Calculated properties

Compound & Space group & Case & Theory & Remark & Ionization potential (IP) [eV] \\
\hline
IrInO4(110) slab & I41md & 9.3 Å film & r2SCAN & - & 6.33 \\
In4NP2As(010) slab & Cm & 8.0 Å film & PBEsol & - & 5.22 \\
RhTeBr & C2/m & ultrathin sheet, 1 layer & HISS+SOC & - & 6.56 \\
SrRuAlO6(11-20) slab & P312 & 5.0 Å film & HSE06 & - & 6.99 \\
Fr3IrF6(110) slab & Fm-3m & 13.6 Å film & HSE12s & doubtful: the cells may differ in a second way, such as a distortion that only some of them made, so their differences needn't come from the stated change & 4.91 \\
Ga3NPAs(100) slab & Imm2 & 5.5 Å film & MGGAC & - & 5.16 \\
Na2TiTeO6 & R-3 & (11-20) surface, 8.1 Å film & HSE06 & - & 7.75 \\
Hf3PtSe8 & C2/m & ultrathin sheet, 2 layers & N12 & - & 5.06 \\
yttrium iodide & R-3 & ultrathin sheet, 1 layer & HSE06+D3 & - & 7.25 \\
AgBSe2 & P-1 & sheet, 2 layers & LDA & - & 5.71 \\
MoSeTe & Pnnm & sheet, 3 layers & r2SCAN+D3(BJ) & - & 5.00 \\
Cd5S2Se3(100) slab & C2 & 14.2 Å film & r2SCAN+rVV10 & - & 6.00 \\
AgBiSF2 & Cmcm & (110) surface, 11.0 Å film & r2SCAN+D3(BJ) & - & 6.07 \\
CdSbO2F & P21/m & sheet, 1 layer & rVV10 & - & 6.36 \\
InAl4P2As3(010) slab & Cm & 6.0 Å film & HISS & - & 6.13 \\
Tl2ZrF6(10-10) slab & P-3m1 & 5.3 Å film & vdW-DF3-opt2 & - & 7.64 \\